DFT results

crystal	symmetry	case	method	remark	result
amorphous In-Ga-Zn oxide (In:Ga:Zn = 1:1:2)	-	In atom (neighbours O at 2.04, 2.11, 2.13, 2.16 and 2.21 Å; nearest metal Ga at 2.99 Å; 4.44 Å from the defect) at an O vacancy (charge +1; the missing O was bonded to 2 Ga and 1 Zn; nearest metals Ga at 1.6 Å, Ga at 2.0 Å, Zn at 2.3 Å, Zn at 3.5 Å and Ga at 3.6 Å)	HSE06 on r²SCAN geometries	not checked against measurements; a learned potential made the glass; this method's Ga and In couplings were 30 to 70% too small in two measured radicals; the isotropic part lacks core polarization; this form is never the stable one in HSE06	A_iso(¹¹⁵In) 58.9 MHz; smallest-magnitude eigenvalue of the In-115 hyperfine matrix 57.4 MHz; ¹¹⁵In hyperfine coupling tensor principal component (intermediate in magnitude) 57.7 MHz; principal ¹¹⁵In hyperfine coupling constant of greatest magnitude 61.6 MHz
gas-phase reaction [Ba(NMe2)2]2 → 2 Ba(NMe2)2	-	-	a collision-limit estimate on PBE0-D3(BJ)	not checked against measurements	log10(k∞,max/s⁻¹) at 200 °C -3.0; log10(k∞,max/s⁻¹) at 300 °C 0.9; log10(k∞,max/s⁻¹) at 400 °C 3.5
gas-phase reaction Mo(NMe2)6 + NH3 → Mo(NH2)(NMe2)5 + HNMe2	-	-	ωB97M(2)//PBE0-D3(BJ)	not checked against measurements	reaction enthalpy ΔH_r at T = 298 K 27.4 kJ/mol
zinc-blende aluminium arsenide	F-43m	H interstitial defect (H_i)	r²SCAN with HSE06 band edges	-	transition level ε(1+/1-) measured from the VBM 1.03 eV; transition level ε(1+/1-) measured down from the CBM 1.06 eV
bare W(110)	-	reaction HfCl4 → HfCl3* + Cl* at a full inhibitor layer of thiophene (bound by thiophene → C4H4S*; 2.7 per nm²), 1.48 nm² cell, gas at 10 Pa	transition-state theory on r²SCAN+rVV10	not checked against measurements; from a constrained structure, not a true saddle; the product can fall back, so it assumes a further step that takes 1 s; with estimated vibrations	log10 of the net rate per site in s⁻¹ at 150 °C, ignoring competing reactions -7.0; log10 of the net rate per site in s⁻¹ at 250 °C, ignoring competing reactions -8.3; log10 of the net rate per site in s⁻¹ at 350 °C, ignoring competing reactions -9.2
cyclo[C(CHC)CHCHCHCH]* → CHCHCHC(CH)CHC* on Rh(111)	-	-	harmonic transition-state theory on RPBE//rev-vdW-DF2	-	base-10 logarithm of the forward reaction rate constant in s⁻¹ at 200 °C -0.1; base-10 logarithm of the forward reaction rate constant in s⁻¹ at 300 °C 2.2; base-10 logarithm of the forward reaction rate constant in s⁻¹ at 400 °C 3.8; log10 k_r (s⁻¹) for the reverse reaction at 300 °C 7.8
surface reaction AlFI2_ads → AlFI_ads + I_ads on CoAl(110), Al/Co termination	-	-	rev-vdW-DF2	this method puts whole depositions too far uphill; an adsorbate has partly split; a bond is so stretched that an adsorbate may be little more than its pieces	ΔE_rxn (species adsorbed separately) -0.43 eV
a-InGaZnO (In:Ga:Zn = 4:2:3)	-	In atom (bonded to 6 O at 2.12 to 2.31 Å), quenched sample no. 3, free of defects	r²SCAN with semicore states	such values missed their lab check, which had only other elements; a learned potential made the glass	¹¹⁵In C_Q 124 MHz
Cu on Ga's site in free-standing monolayer GaS	-	-	r²SCAN+rVV10	such values missed their lab check	transition level ε(2+/1+) measured from the VBM -0.95 eV; transition level ε(2+/1+) measured down from the CBM 3.76 eV; (+2/+1) charge transition level relative to the vacuum level -7.44 eV; transition level ε(1+/0) measured from the VBM -0.32 eV; transition level ε(1+/0) measured down from the CBM 3.12 eV; (+1/0) charge transition level relative to the vacuum level -6.81 eV
amorphous InGaZnO4 (cooled at 270 K/ps)	-	O atom (bonded to 2 Ga and 1 Zn at 1.83 to 1.97 Å), defect-free, quenched sample 7	r2SCAN	such values missed their lab check; a learned potential made the glass	¹⁷O quadrupole coupling constant (C_Q) 4.55 MHz; EFG asymmetry parameter η 0.72
gaseous GeCl2(py)	-	name: dichloro(pyridine)germanium	ωB97M-V//ωB97X-D3(BJ)	-	energy change of the cation on relaxation from the neutral geometry -0.74 eV; energy change on structural relaxation of the anion after vertical electron attachment -0.40 eV
one In atom filling a single Mo vacancy 0.6 Å beneath the Si-terminated (110) facet of Mo3Si	-	-	rev-vdW-DF2	this method missed its lab check on pure metals	formation energy of substitutional In at the Mo site relative to InH3(g) − 3/2 H2(g) and Mo(s) -1.37 eV; energy of the impurity at this site relative to the same kind of site 4.1 Å deep (negative means more stable here) -2.13 eV